Simulation summary

Task: estimate the B3LYP-D4/C-PCM result for the first intermediate in the aqueous cleavage of the Ge-O bond of Ge(OH)3-OSiH3 (a cluster model of SiGe's oxide) by HF (6 further explicit waters, etchant at 1 mol/L, associative path; at this point: adduct).
Answer: Ge(central)–O(leaving) bond length 1.870 Å, Ge–F distance to the incoming group 1.906 Å and angle of the new bond relative to the bond to the leaving group 180 °

Task: estimate the r2SCAN on r2SCAN+rVV10 geometries result for Br-doped 2H-WSe2 (P63/mmc) with 1.56% of Se sites substituted (5.0×10²⁰ cm⁻³) (bulk layered crystal, periodic array of neutral dopants, at the undoped r2SCAN+rVV10 lattice, no spin-orbit coupling) (remark: the same calculation in HSE06 missed its lab check).
Answer: theoretical shift in bandgap energy from the undoped to the doped crystal (host-like band edges) -0.046 eV

Q: What does HSE06 on r2SCAN geometries give for an O atom (bonded to 1 In and 3 Zn at 1.87 to 2.24 Å) in amorphous In-Ga-Zn oxide (In:Ga:Zn = 1:1:4) (defect-free, quenched sample 5) (remark: such values missed their lab check; a learned potential made the glass; the sign means little, as η is near 1)?
A: The ¹⁷O C_Q is 2.03 MHz.

Task: estimate the result of a mean-field microkinetic model on optB88-vdW//rev-vdW-DF2 (worse than guessing on published processes) for the WBr5/AlH3(N(CH3)3) thermal ALD process for W on W(110) (doses: 10 Pa for 2 s then 100 Pa for 10 s, with 5 s purges) (remark: this model missed its lab check; saturation is unsure, as dense layers rebuild the surface; growth, off the film's composition, with solid WC favoured; the co-reactant alone keeps depositing its own metal).
Answer: net W GPC at 100 °C 20 atoms/nm²